Computed values

| Formula | Space group | System | Theory | Result |
|---|---|---|---|---|
| hexagonal HfMoN₂ | P-6m2, No. 187 | +1% (0001) biaxial strain | GGA-PBEsol | perpendicular strain ε_⊥ along the (0001) normal -0.844 % |
| orthorhombic Nb₄CN₃ | Pmn2₁, No. 31 | - | r²SCAN | density of states within about 0.4 eV of the Fermi energy 0.300 states/eV per atom |
| AgSn2As2 | R-3m | - | PET-MAD-S 1.6 (machine-learned potential) | atomic volume 23.8 Å³ per atom |
| gallium nitride (GaN) | - | nanosheet | r²SCAN+D4 | frequency of the lowest Γ-point optical mode (negative values denote imaginary frequencies) 308.8 cm-1 |
| cubic titanium trifluoride | - | - | PET-OMat-S (machine-learned potential) | max. Γ phonon freq. (computed cell) 493.8 cm-1 |
| hexagonal NiCuSn₂ | P-6m2, No. 187 | - | PET-OMat-S (machine-learned potential) | enthalpy of formation -0.13 eV per atom |
| monoclinic LuScSi₂O₇ | C2, No. 5 | +1.2% (100) biaxial strain | r²SCAN | directionally averaged hole effective mass (harmonic mean) 2.930 m_e; strain energy 2.479 meV atom⁻¹; average in-plane stress (tensile positive) 2.782 GPa |
| CrF3 | R-3c | - | SevenNet-l3i5 (machine-learned potential) | atomic volume 12.7 Å³ per atom |